DFT results

Q: What does HSE06 (VASP) give for O2 on an O-precovered Mo monolayer on W(110) (1/4 ML O)?
A: The ΔE‡(O2 dissociation) is 0.06 eV, the dissociative ΔE_ads of O2 is -7.21 eV and the work function before O2 adsorption is 4.73 eV.

Task: estimate the the mean of r2SCAN and BEEF-vdW result for O2 on Mo(110) with 3/8 ML of preadsorbed O next to the pair.
Answer: ΔE‡(O2 dissociation) 0.00 eV, dissociative ΔE_ads of O2 -7.21 eV and work function before O2 adsorption 5.01 eV

Q: What does r2SCAN (our DFT code, free layers: 2, k points: 12, layers: 6) give for O2 on bare Rh_ML/Ir(111)?
A: The ΔE‡(O2 dissociation) is 0.00 eV and the dissociative ΔE_ads of O2 is -4.24 eV.